Simulation summary

We ran PBEsol on BaRh2In5 [Immm] and found that its density of states within about 0.2 eV of the Fermi level is 0.503 states/eV per atom, its shear modulus (Hill average) is 26.03 GPa, its Young's modulus (Hill average) is 68.89 GPa, its Poisson's ratio (Hill average) is 0.323, its longitudinal speed of sound in a polycrystal is 3.502 km/s and its transverse speed of sound in a polycrystal is 1.789 km/s.

We ran LDA on a (11-20) slab of BiSnNi [R-3m] (8.5 Å film) (remark: doubtful) and found that its density of states within about 0.2 eV of the Fermi level is 0.503 states/eV per atom.

We ran rev-vdW-DF2 on Sn2TaS2Se4 [C2/m] and found that its density of states within about 0.2 eV of the Fermi level is 0.244 states/eV per atom.

When Ca2Mg4Zn [R-3m] is calculated with vdW-DF2, the density of states within about 0.2 eV of the Fermi level is 0.569 states/eV per atom.